TiGeO4 (Cmmm), temperature: 300 by r2SCAN+rVV10 → r2SCAN Boltzmann-transport lattice thermal conductivity κ_l along the best-conducting direction at 300 K 31.36 W/mK, κ_L (avg., isotopically pure, 300 K, r2SCAN-BTE) 22.58 W/mK, Γ_4ph/Γ_total of heat-carrying phonons at 300 K (r2SCAN, BTE) 5.0 %, Λ_50 at 300 K (phonon BTE, r2SCAN) 29.7 nm, κ_ph,a (300 K, r2SCAN BTE) 16.08 W/mK, κ_lat,b (300 K, BTE, r2SCAN) 19.12 W/mK
NbIrGe (Pnma) by r2SCAN+rVV10 → net magnetization 0.0 μB/atom